We ran HSE06+D3 on Zr2O2TeS (space group Imma) (remark: doubtful: the cell and its end members may not have kept one structure) and found that its mixing energy relative to ZrOTe and ZrOS in the P4/nmm structure is 48.80 meV/atom.

When a Ge atom occupying a Si lattice site in a sheet of ScSiSe3 (1 in 8) is calculated with DFT-r2SCAN, the EA is 4.88 eV.